When Si_ad on free-standing ML 2H-MoSe₂ is calculated with r2SCAN+rVV10 + spin-orbit coupling (remark: such values missed their lab check), the trap level Et − Ev (+2/+1) is 0.04 eV, the trap depth Ec − Et (+2/+1) is 1.42 eV and the CTL (+2/+1) w.r.t. vacuum is -5.44 eV.
When S on Si's site next to interstitial N in diamond cubic Si (Fd-3m) (net spin 0 μB at charge +1 and 1 μB at charge 0) is calculated with HISS (remark: depends on the cell's size; this method missed its lab check), the trap level Et − Ev (+1/0) is 1.39 eV and the trap depth Ec − Et (+1/0) is 0.03 eV.
We ran DD-RSH-CAM + a hydrogenic model with r2SCAN's band mass on the Zn interstitial (Znᵢ) in orthorhombic Ta₃N₅ (remark: a lower state may be missing; this method missed its lab check) and found that its trap level Et − Ev (+2/+1) is 2.29 eV, its trap depth Ec − Et (+2/+1) is 0.01 eV, its trap level Et − Ev (+1/0) is 2.30 eV and its trap depth Ec − Et (+1/0) is 0.00 eV.
When an adatom of Ti on free-standing monolayer h-BN is calculated with r2SCAN+rVV10 (remark: such values missed their lab check), the trap level Et − Ev (+2/+1) is -1.64 eV, the CTL (+2/+1) w.r.t. vacuum is -7.68 eV, the trap level Et − Ev (+1/0) is 1.84 eV and the CTL (+1/0) w.r.t. vacuum is -4.21 eV.
We ran DD-r2SCAN on a Sb-for-Al substitution (SbAl) in alpha-Al₂O₃ (net spin 1 μB at charge -1 and 0 μB at charge -2) and found that its trap level Et − Ev (-1/-2) is 8.07 eV and its trap depth Ec − Et (-1/-2) is 2.08 eV.
When a Mg-for-Hf substitution (MgHf) in baddeleyite-type HfO₂ is calculated with DD-RSH-CAM, the trap level Et − Ev (0/-2) is 2.05 eV and the trap depth Ec − Et (0/-2) is 4.73 eV.
When an In-for-Zr substitution (InZr) in polar orthorhombic ZrO₂ is calculated with HSE06 (remark: the host's gap may be too narrow; not checked against measurements), the trap level Et − Ev (+1/-1) is 0.94 eV and the trap depth Ec − Et (+1/-1) is 4.59 eV.
We ran G0W0@r2SCAN + r2SCAN relaxation energies on H on N's site in wurtzite AlN (P63mc) (remark: a charge may not be stable; the host's gap may be too narrow; not converged with the cell's size; not checked against measurements) and found that its trap level Et − Ev (-1/-2) is 5.60 eV.
We ran r2SCAN+rVV10 on Cl-for-S substitution in a freestanding monolayer of GaS (remark: such values missed their lab check) and found that its trap level Et − Ev (+1/0) is 1.84 eV, its trap depth Ec − Et (+1/0) is 0.96 eV, its CTL (+1/0) w.r.t. vacuum is -4.65 eV, its trap level Et − Ev (0/-1) is 2.09 eV, its trap depth Ec − Et (0/-1) is 0.71 eV and its CTL (0/-1) w.r.t. vacuum is -4.40 eV.
We ran r²SCAN on a vacant Si site neighboring a Ga-for-Si substitution (VSi–GaSi) in zinc-blende Si₀.₅Ge₀.₅ (an ordered alloy, net spin 0 μB at charge +1 and 1 μB at charge 0) (remark: the same atoms are lower as another defect; one charge would lose its carrier to a band; this method missed its lab check) and found that its trap level Et − Ev (+1/0) is -0.07 eV and its trap depth Ec − Et (+1/0) is 0.84 eV.
We ran r²SCAN on interstitial oxygen in low-density amorphous InGaZnO₄ (5.53 g/cm³) (at a site where it rests at charge 0 as a peroxide ion, with O bonded to Ga at 1.99 Å, Zn at 2.10 Å, Zn at 2.43 Å, and O bonded to Zn at 1.98 Å, Zn at 2.01 Å) (remark: a learned potential made the glass; not checked against measurements, and a related check on crystals missed; one site in one model) and found that its trap level Et − Ev (0/-2) is 0.43 eV.
We ran r2SCAN+rVV10 + spin-orbit coupling on Hf_ad on free-standing ML 2H-WS₂ (remark: such values missed their lab check) and found that its trap level Et − Ev (+2/+1) is -0.56 eV, its trap depth Ec − Et (+2/+1) is 2.27 eV and its CTL (+2/+1) w.r.t. vacuum is -6.28 eV.
We ran DD-RSH-CAM on Sb on In's site in InAl7N8 (Cm) (an ordered alloy) (remark: a charge may not be stable) and found that its trap level Et − Ev (+2/+1) is 3.80 eV, its trap depth Ec − Et (+2/+1) is 1.43 eV, its trap level Et − Ev (+1/0) is 3.81 eV, its trap depth Ec − Et (+1/0) is 1.41 eV, its trap level Et − Ev (0/-1) is 5.12 eV and its trap depth Ec − Et (0/-1) is 0.11 eV.
We ran HSE06 on N on O's site in amorphous In-Ga-Zn oxide (In:Ga:Zn = 2:1:3) (at an O site originally bonded to Ga at 1.89 Å, In at 2.09 Å, In at 2.19 Å) (remark: a learned potential made the glass; not checked against measurements, and a related check on crystals missed; one site in one model; may include the glass's own relaxation) and found that its trap level Et − Ev (+1/-1) is 1.80 eV.
We ran rev-vdW-DF2 on fluorine ad-atom on a free-standing GaTe sheet one layer thick (remark: the same atoms are lower as another defect; such values missed their lab check) and found that its trap level Et − Ev (+1/0) is 0.70 eV, its trap depth Ec − Et (+1/0) is 0.75 eV, its CTL (+1/0) w.r.t. vacuum is -4.79 eV, its trap level Et − Ev (0/-1) is 0.75 eV, its trap depth Ec − Et (0/-1) is 0.70 eV and its CTL (0/-1) w.r.t. vacuum is -4.75 eV.
We ran r²SCAN on Al interstitial in a-CaMgSi₂O₆ (mean over cells' lowest sites) (remark: not checked against measurements; a learned potential made the glass) and found that its trap level Et − Ev (+3/+1) is 2.99 eV.